DFT results

[DFT-HSE06] Si dangling bond (backed by two N and one O) with an added SH near the Si2N2O/Si(001) interface, at a depth of 3.4 Å in amorphous Si2N2O from interface 2 (remark: one site in one model; the site was built around H, so may be tight; a lower structure may be missing; its depth differs with its charge; not checked against measurements): Eb (positive if bound) relative to an isolated SH radical at fixed charge 0 = 1.29 eV, SH binding energy (positive = bound), free-radical reference, Fermi level at the top of the Si valence band = -0.50 eV, Eb (>0 bound, free SH radical reference) at midgap EF of Si = 0.07 eV, Eb (>0 bound, free SH radical reference) with EF at the CBM of Si = 0.63 eV
[DFT-HSE06] N3≡Si• + SH near the polar-face Si3N4/GaN interface, 5.1 Å deep in a-Si3N4 on N-face GaN (000-1), interface 2 (remark: one site in one model; the site was built around H, so may be tight; a lower structure may be missing; not checked against measurements): Eb (positive if bound) relative to an isolated SH radical at fixed charge 0 = 2.29 eV, binding energy (positive if bound) relative to a free SH radical, Fermi level at the CBM of GaN = 2.00 eV
[HISS] a Ge dangling bond (backed by two Ge and one Si) with added SH near the interface of SiO2 on relaxed Si0.25Ge0.75(001), 0.5 Å into the Si0.25Ge0.75 from interface 2 (remark: one site in one model; the site was built around H, so may be tight; a lower structure may be missing; the passivant also bonds to other atoms; its rebonding leaves an atom further out short of a bond; its depth differs with its charge; not checked against measurements): Eb (positive if bound) relative to an isolated SH radical at fixed charge +1 = 1.86 eV
[HISS] SiO2 on strained Si0.75Ge0.25(001), lattice-matched in-plane to Si, Si dangling bond (backed by two Si and one Ge, a model of the Pb1 centre) with added SH near the interface, 1.0 Å from interface 1 on the Si0.75Ge0.25 side (remark: one site in one model; the site was built around H, so may be tight; a lower structure may be missing; the passivant also bonds to other atoms; its depth differs with its charge; not checked against measurements): Eb (positive if bound) relative to an isolated SH radical at fixed charge 0 = 2.27 eV, Eb(SH) relative to the isolated SH radical, Eb > 0 if bound, EF = EV of Si0.75Ge0.25 = 2.27 eV, binding energy (positive if bound) relative to a free SH radical, Fermi level at mid-gap of Si0.75Ge0.25 = 2.27 eV, binding energy (positive if bound) relative to a free SH radical, Fermi level at the CBM of Si0.75Ge0.25 = 2.20 eV